First-principles data

Al2PtCa (Cmcm)
functional: r2SCAN
L* value: 75
CIELAB red-green coordinate a*: 5
b* coordinate in CIELAB colour space: 2
colour coordinate C* (CIELAB): 5

BaCaCuGeSi2 (Fmmm)
functional: r2SCAN
L* value: 71
CIELAB red-green coordinate a*: -3
b* coordinate in CIELAB colour space: 0.00
colour coordinate C* (CIELAB): 3

Zr4MgSc3 (P-1)
functional: r2SCAN
L* value: 80
CIELAB red-green coordinate a*: -1
b* coordinate in CIELAB colour space: 2
colour coordinate C* (CIELAB): 2

Y4SbAs2P (P2/m)
functional: r²SCAN+rVV10
L* value: 66
CIELAB red-green coordinate a*: 0.00
b* coordinate in CIELAB colour space: 1
colour coordinate C* (CIELAB): 1